Simulation summary

formula  symmetry  system  functional  remark  result
hafnium silicate  I41/amd, #141  Ti incorporated on the Hf sublattice complexed with an O vacancy (Ti_Hf–V_O), charge +1, spin 1/2, about Cs symmetry, nucleus: Hf with 8 O at 2.11 to 2.27 Å, 3.62 Å from the atom with the most spin  DD-PBE0 on HSE06 geometries  -  integrated spin magnetization in the atom's Voronoi volume 0.002 electrons
α-alumina  -  interstitial Ir atom (Ir_i), charge +2, spin 1/2, about Ci symmetry, nucleus: Ir with 6 O at 2.03 to 2.22 Å and 2 Al at 2.29 Å, part of the defect and with the most spin  DD-PBE0 on HSE06 geometries  -  integrated spin magnetization in the atom's Voronoi volume 0.676 electrons
monoclinic zirconia  -  Cl incorporated on the O sublattice complexed with an interstitial F atom (Cl_O–F_i), charge -1, spin 1/2, on the O site with 3 Zr at a mean 2.09 Å, about C1 symmetry, nucleus: F with 3 Zr at 2.14 to 2.56 Å and 1 O at 2.29 Å, part of the defect, 3.37 Å from the atom with the most spin  HSE06  -  integrated spin magnetization in the atom's Voronoi volume 0.009 electrons; p-orbital spin population in the atom's PAW sphere 0.002 electrons
monoclinic HfO2  P21/c  vanadium (V, which isn't a vacancy) on Hf's site, charge -1, spin 1, about C1 symmetry, nucleus: Hf with 7 O at 2.07 to 2.26 Å, 3.39 Å from the atom with the most spin, mean of 2 alike  DD-PBE0 on HSE06 geometries  -  integrated spin magnetization in the atom's Voronoi volume 0.002 electrons
carbon  Fd-3m, #227  substitutional Al complexed with substitutional O (Al_C–O_C), charge 0, spin 1/2, about Cs symmetry, nucleus: C with 4 C at 1.53 to 1.55 Å, 2.32 Å from the atom with the most spin, mean of 2 alike  r2SCAN on HSE06 geometries  -  integrated spin magnetization in the atom's Voronoi volume 0.042 electrons
quartz (silica)  P3221, #154  Mg incorporated on the Si sublattice complexed with an interstitial K atom (Mg_Si–K_i), charge 0, spin 1/2, about C1 symmetry, nucleus: Si with 4 O at 1.59 to 1.66 Å, 3.65 Å from the atom with the most spin  HSE06  HSE06, which gave the structure, may spread the hole too far  integrated spin magnetization in the atom's Voronoi volume 0.006 electrons; site-projected net spin of s character (PAW sphere) -0.001 electrons; p-orbital spin population in the atom's PAW sphere 0.001 electrons; Nd↑ − Nd↓ in the atom's PAW sphere 0.004 electrons
diamond-cubic Ge  Fd-3m  interstitial Cr, at the measured lattice, charge +1, spin 5/2, about Td symmetry, nucleus: Cr with 10 Ge at 2.57 to 2.86 Å, part of the defect and with the most spin  HSE06  -  integrated spin magnetization in the atom's Voronoi volume 4.228 electrons; site-projected net spin of s character (PAW sphere) 0.035 electrons; p-orbital spin population in the atom's PAW sphere 0.035 electrons; Nd↑ − Nd↓ in the atom's PAW sphere 3.917 electrons
diamond cubic Si  Fd-3m  interstitial Cl, charge 0, spin 1/2, about C2 symmetry, nucleus: Si with 4 Si at 2.35 to 2.36 Å, 3.25 Å from the atom with the most spin, mean of 2 alike  HSE06  the cell is far too small for this state; sensitive to the k-mesh  integrated spin magnetization in the atom's Voronoi volume 0.012 electrons; site-projected net spin of s character (PAW sphere) 0.002 electrons; Nd↑ − Nd↓ in the atom's PAW sphere 0.001 electrons
A-type lanthanum oxide  -  Mn incorporated on the La sublattice (Mn_La), charge +1, spin 3/2, about Cs symmetry, nucleus: La with 7 O at 2.32 to 2.71 Å, 3.36 Å from the atom with the most spin, mean of 3 alike  HSE06  this charge is never the stable one  integrated spin magnetization in the atom's Voronoi volume 0.004 electrons; site-projected net spin of s character (PAW sphere) 0.001 electrons; p-orbital spin population in the atom's PAW sphere 0.001 electrons; Nd↑ − Nd↓ in the atom's PAW sphere 0.001 electrons
zinc-blende GaP  F-43m  Sn on P's site, charge 0, spin 1/2, about C1 symmetry, nucleus: Ga with 3 P at 2.33 to 2.34 Å and 1 Sn at 2.66 Å, 2.66 Å from the atom with the most spin  r2SCAN on HSE06 geometries  -  integrated spin magnetization in the atom's Voronoi volume 0.176 electrons
cubic yttrium oxide  -  Fe incorporated on the Y sublattice (Fe_Y), charge 0, spin 5/2, on the Y site with 6 O at a mean 2.28 Å, about S6 symmetry, nucleus: Fe with 6 O at 2.12 to 2.13 Å, part of the defect and with the most spin  HSE06  -  integrated spin magnetization in the atom's Voronoi volume 4.328 electrons; site-projected net spin of s character (PAW sphere) 0.014 electrons; p-orbital spin population in the atom's PAW sphere 0.013 electrons; Nd↑ − Nd↓ in the atom's PAW sphere 4.249 electrons
4H-SiC  P63mc  Hg on Si's site, 4H polytype, charge -1, spin 1/2, on the hexagonal site of Si, about C1 symmetry, nucleus: C with 4 Si at 1.87 to 1.89 Å, 6.41 Å from the atom with the most spin  r2SCAN on HSE06 geometries  -  integrated spin magnetization in the atom's Voronoi volume 0.055 electrons
rutile tin dioxide  -  Au incorporated on the Sn sublattice (Au_Sn), charge -1, spin 1, about D2h symmetry, nucleus: Au with 6 O at 2.13 to 2.16 Å, part of the defect and with the most spin  HSE06  the ground state is unsure  integrated spin magnetization in the atom's Voronoi volume 1.018 electrons; site-projected net spin of s character (PAW sphere) -0.019 electrons; p-orbital spin population in the atom's PAW sphere -0.018 electrons; Nd↑ − Nd↓ in the atom's PAW sphere 1.041 electrons
beta-gallium oxide  C2/m, #12  Ti incorporated on the Ga sublattice complexed with an interstitial H atom (Ti_Ga–H_i), charge +1, spin 1/2, on the Ga site with 6 O at a mean 2.00 Å, about C1 symmetry, nucleus: Ga with 4 O at 1.83 to 1.86 Å, 3.33 Å from the atom with the most spin  PBEsol on HSE06 geometries  -  integrated spin magnetization in the atom's Voronoi volume 0.002 electrons
wurtzite aluminum nitride  -  Ge incorporated on the Al sublattice complexed with Ti incorporated on the Al sublattice (Ge_Al–Ti_Al), charge +1, spin 1/2, about Cs symmetry, nucleus: Ti with 4 N at 1.95 to 2.11 Å, part of the defect and with the most spin  HSE06  -  integrated spin magnetization in the atom's Voronoi volume 0.870 electrons; site-projected net spin of s character (PAW sphere) 0.007 electrons; p-orbital spin population in the atom's PAW sphere 0.007 electrons; Nd↑ − Nd↓ in the atom's PAW sphere 0.816 electrons
β-silicon nitride  -  Ag incorporated on the Si sublattice (Ag_Si), charge 0, spin 3/2, about Cs symmetry, nucleus: Si with 4 N at 1.72 to 1.73 Å, 1.73 Å from the atom with the most spin, the lower in axial coupling's size of 2 such  r2SCAN on HSE06 geometries  -  integrated spin magnetization in the atom's Voronoi volume 0.002 electrons
ordered Hf0.5Zr0.5O2  Pc, #7  F incorporated on the O sublattice complexed with Ti incorporated on the Hf sublattice (F_O–Ti_Hf), polar orthorhombic phase, Hf and Zr in alternate (001) planes, charge -1, spin 1, on the O site with 2 Hf and 1 Zr at a mean 2.11 Å, about C1 symmetry, nucleus: Hf with 7 O at 2.06 to 2.29 Å, 3.5 Å from the atom with the most spin  DD-PBE0 on HSE06 geometries  -  integrated spin magnetization in the atom's Voronoi volume 0.004 electrons
zinc-blende Si0.5Ge0.5  -  Mn incorporated on the Si sublattice (Mn_Si), an ordered alloy, charge 0, spin 3/2, about C3v symmetry, nucleus: Mn with 4 Ge at 2.45 to 2.51 Å, part of the defect and with the most spin  HSE06  may be spin-contaminated; sensitive to the k-mesh  integrated spin magnetization in the atom's Voronoi volume 4.318 electrons; site-projected net spin of s character (PAW sphere) 0.043 electrons; p-orbital spin population in the atom's PAW sphere 0.011 electrons; Nd↑ − Nd↓ in the atom's PAW sphere 4.026 electrons
magnesium oxide  Fm-3m, #225  B incorporated on the Mg sublattice complexed with Ti incorporated on the Mg sublattice (B_Mg–Ti_Mg), charge 0, spin 3/2, about C1 symmetry, nucleus: Ti with 6 O at 2.08 to 2.26 Å, part of the defect and with the most spin  PBEsol on HSE06 geometries  a state with opposed spins is lower; the ground state is unsure  integrated spin magnetization in the atom's Voronoi volume 1.573 electrons
rutile GeO2  P42/mnm  Ir on Ge's site, charge 0, spin 1/2, about D2h symmetry, nucleus: Ir with 6 O at 1.94 to 1.97 Å, part of the defect and with the most spin  r2SCAN on HSE06 geometries  -  integrated spin magnetization in the atom's Voronoi volume 0.642 electrons
wurtzite zinc oxide  -  Pd incorporated on the Zn sublattice (Pd_Zn), charge +2, spin 1, about C3v symmetry, nucleus: Pd with 5 O at 1.99 to 2.01 Å, part of the defect and with the most spin  HSE06  -  integrated spin magnetization in the atom's Voronoi volume 0.930 electrons; site-projected net spin of s character (PAW sphere) -0.006 electrons; p-orbital spin population in the atom's PAW sphere 0.026 electrons; Nd↑ − Nd↓ in the atom's PAW sphere 0.863 electrons; f-projected spin magnetization within the atom's PAW sphere 0.001 electrons
zinc-blende indium phosphide  F-43m, #216  Pt incorporated on the In sublattice (Pt_In), charge +1, spin 1, about Cs symmetry, nucleus: P with 1 Pt at 2.36 Å and 3 In at 2.60 to 2.61 Å, 2.36 Å from the atom with the most spin  r2SCAN on HSE06 geometries  the ground state is unsure  integrated spin magnetization in the atom's Voronoi volume 0.259 electrons